[r2SCAN] CsRbK4I6 (space group C2/m, monoclinic): volume = 48 Å³/atom
[MACE-MPA-0 (machine-learned potential)] ZrTiSi (space group Pnma, orthorhombic): volume = 18 Å³/atom
[HSE06+D3(BJ)] C4H4TlI3N2 (space group P-1, triclinic), -1.5% uniaxial strain along [010]: volume = 20 Å³/atom
[r²SCAN+D3(BJ)] Sc3SnP2 (space group P63/mmc, hexagonal): volume = 20 Å³/atom